First-principles data

Calculations on S substituting for Se (site 1 of 4) in Sc2GeSe4 in R3m (1 in 16) with revM11 yield a calculated largest energy gap near the Fermi level of 4.690 eV and a calculated gap between the highest occupied and lowest unoccupied levels of 4.690 eV.
Calculations on Cu substituting for Hg in Cd3HgS3Se in Cm (1 in 4) with BLYP+D3 yield a calculated largest energy gap near the Fermi level of 0.587 eV and a calculated gap between the highest occupied and lowest unoccupied levels of 0.000 eV.